Within r²SCAN, AgRuO4 (I41/a) is found to have a net magnetic moment of 0.0 μB per atom.
C14 Laves phase KAu2 (P6_3/mmc, No. 194) was studied in r²SCAN, where its net magnetic moment equals 0.0 μB per atom.
MnNbCl6 (R-3, No. 148) was studied in r2SCAN+U, where its formation energy equals -1.5 eV per atom.
Within PBEsol, L12 Ni3Ge (Pm-3m) is found to have a shear modulus of 97 GPa and a Young's modulus of 254 GPa.
The (110) surface plane of SrSmFeO4 (I4mm, No. 107) was studied in r²SCAN (remark: 4f levels left out), where its ionization potential equals 4.9 eV.
ScV2Al4 (I4/mmm, No. 139) was studied in PBEsol, where its density equals 3.86 g/cm³, its energy above competing phases equals -7 meV/atom and its states at Fermi level equals 0.50 per eV per atom.
LaMnSbO6 (P-31c) (temperature: 300) was studied in Boltzmann equation in r2SCAN, where its mean width of the phonons, as a share of their frequency, at 300 K by the Boltzmann equation in r2SCAN equals 1.03 % and its share of the lattice thermal conductivity that is tunnelling between modes at 300 K by the Boltzmann equation in r2SCAN equals 4.26 %.
The (131) surface plane of RuSn4 (Ccce, No. 68) was studied in PBEsol, where its work function equals 4.2 eV.
Within r2SCAN+rVV10, the (01-15) surface plane of CdAlBiTe (R3m, No. 160) (remark: may be polar) is found to have a surface energy of 0.6 J/m².
The (11-20) surface of Zn3Al2S6 (R3) was studied in r2SCAN+rVV10, where its surface energy equals 0.8 J/m².
LaBi2O4I (P4/mmm) was studied in Boltzmann equation in r2SCAN+rVV10, where its share of the lattice thermal conductivity that is tunnelling between modes at 300 K by the Boltzmann equation in r2SCAN equals 3.08 %, its ratio of the lattice thermal conductivity in r2SCAN with dispersion forces at 300 K in the best direction to that in the worst equals 5.17, its lattice thermal conductivity in r2SCAN with dispersion forces at 300 K in the worst direction equals 1.65 W/(m K), its mean width of the phonons, as a share of their frequency, in r2SCAN with dispersion forces at 300 K equals 2.9 % and its mean lattice thermal conductivity at 300 K by the Boltzmann equation in r2SCAN equals 6.23 W/(m K).
Within r²SCAN, the (103) surface plane of chalcopyrite In0.5Ga0.5P is found to have a surface energy of 1.0 J/m².
YAlC (Cmcm, No. 63) was studied in r²SCAN, where its ratio of the second-greatest to the greatest of the three principal plasma energies equals 0.74, its share of sunlight that a flat surface absorbs equals 57 %, its transmittance of daylight through a film 10 nm thick equals 33 %, its plasmonic quality −ε1/ε2 at 633 nm equals 0.00, its reflectance at 633 nm equals 40 % and its contrast of the reflectance between polarisations at 633 nm equals 4 points.
ordered CdTe0.25Se0.75 (R3m, No. 160) was studied in r2SCAN+rVV10, where its bulk modulus equals 50 GPa.
Within r²SCAN, Mg2NiZn3 (R-3m, No. 166) is found to have a spin polarisation of the current, negative for the minority spin of 0.00 %, a lowest plasma frequency of any direction of 5.33 eV, a highest plasma frequency of any direction of 5.85 eV, a resistivity times mean free path of 12.6 10⁻¹⁶ Ω m², a resistivity times mean free path, along the best axis of 11.7 10⁻¹⁶ Ω m² and a resistivity times mean free path, along the worst axis of 14.9 10⁻¹⁶ Ω m².
Within Boltzmann equation in r2SCAN+U+rVV10, Ca2V3O8 (C2/m, No. 12) is found to have a share of the lattice thermal conductivity that is tunnelling between modes at 300 K by the Boltzmann equation in r2SCAN+U of 8.69 % and a mean width of the phonons, as a share of their frequency, at 300 K by the Boltzmann equation in r2SCAN+U of 3.13 %.
Within Meep, on r2SCAN with the gap of HSE06, Sc2(TeO3)3 (P2_1/c, No. 14) (gap: HSE06, wavelength: 365, pitch: 164, height: 229) is found to have an efficiency of a flat lens's zone at 365 nm of 50.2 %.
Within r2SCANh, ordered Mg0.5Hg0.5Se (I-42d, No. 122) is found to have a volume of 28 Å³ per atom.
Within r²SCAN, the (10-11) surface plane of Sr2Cd15Sn2 (R-3m, No. 166) is found to have a work function of 3.8 eV.
Within r2SCAN+rVV10, Ba2Bi3 (Immm, No. 71) is found to have a density of 7.78 g/cm³, an energy above competing phases of -14 meV/atom, a cohesive energy of 3.37 eV/atom and a states at Fermi level of 0.45 per eV per atom.
Mg2NbN3 (Cmc2_1, No. 36) was studied in r²SCAN, where its static dielectric constant equals 10.
Cu2HgO4 (I4_1/a, No. 88) was studied in Meep, on r2SCAN with the gap of HSE06, where its wire-grid extinction ratio at 248 nm equals 19.6 dB and its wire-grid transmittance at 248 nm equals 43 %.
Within r2SCAN+rVV10, Sc3SiTe2 (Immm, No. 71) is found to have a bulk modulus of 72 GPa.
Within r2SCAN, with independent particles, face-centered cubic Au is found to have a film's extinction coefficient k at 365 nm of 2.23 and a film's refractive index n at 365 nm of 1.88.